r²SCAN run on G-phase Al12Mn(310) slab, Al termination above 2 Al finished: surface relaxation Δz of the outer Al atoms (relative to the slab center, outward positive) = -0.12 Å
HSE run on Rb2Cu2TiS4 in P42/mcm, S vacancy (remark: further charges may be stable) finished: (0/+) charge transition level above the VBM = 1.67 eV, (0/+) charge transition level below the CBM = 0.96 eV
r²SCAN run on SnCu3 in P6_3/mmc, dilute solid solution of bismuth (remark: it replaces Sn) finished: dissolution enthalpy under solute-saturated conditions = 0.86 eV, solute misfit volume = 6.8 Å³ per solute atom
r²SCAN run on MnPt in P4/mmm, dilute Cu solute (remark: it replaces Mn) finished: dissolution enthalpy under solute-saturated conditions = -0.27 eV, solute misfit volume = -2.7 Å³ per solute atom, magnetic moment m of the solute = 0.1 μ_B
r²SCAN+rVV10 run on PaPO4F2 in Pmmn finished: convex hull distance ΔE_hull = 0.0 meV/atom, E_coh = 6.21 eV/atom, volumetric mass density = 4.38 g/cm^3, ΔHf (incl. SOC) = -3.281 eV/atom
r²SCAN run on NbTaO5(001) slab in P2_1/c, 2 O termination above Nb, from the bulk band edges finished: electron affinity χ = 5.67 eV
r²SCAN+U run on double perovskite MoNiBa2O6(100) slab, half a layer of Ba termination above O, from the bulk band edges finished: IP = 3.89 eV
r²SCAN run on CaLiSb(001) slab in Pnma, Li termination above Sb finished: γ_surf = 0.72 J/m^2
r²SCAN with HSE06 band edges run on CaAl2O4 in P21/m, Ca vacancy, in the growth that favours it most finished: formation energy E_f of the defect with charge +1 for a Fermi level at the top of the valence band = 4.45 eV, formation energy E_f of the defect with charge -1 for a Fermi level at the top of the valence band = 4.81 eV, formation energy E_f of the defect with charge -2 for a Fermi level at the top of the valence band = 6.65 eV
HSE run on Zn0.875Mg0.125SiP2 in I-42d, randomly mixed alloy finished: conduction band edge near k = (0.1, 0, 1) relative to the VBM = 2.14 eV
r²SCAN with HSE06 band edges run on PtSm2BaO5 in P4/mbm, promethium on the samarium site, growth conditions most conducive to defect formation (remark: further charges may be stable) finished: formation energy E_f of the defect with charge 0 for a Fermi level at the top of the valence band = -0.08 eV
HSE06 on a learned potential's paths run on Al3AgAs2Te2 in P-4m2, silver interstitial migration, ion charge: 1, path: the easiest finished: Em = 0.10 eV